Formula; Case; Method; Zr–O_LG distance (LG: leaving group) [angstrom]; Imaginary frequency magnitude [cm⁻¹]; r(Zr–O, forming) [angstrom]; Bond angle between the attacking and departing groups [deg]
first transition state in the aqueous cleavage of the Zr-O bond of Zr(OH)3-OZr(OH)3 (a cluster model of ZrO2) by HO2⁻ (keeping its O-O bond); "3 further explicit waters, etchant at 1 mol/L, a path on which the metal first binds the new group; at this point: Zr-O forms"; B3LYP-D4/C-PCM; 2.149; 122; 3.097; 72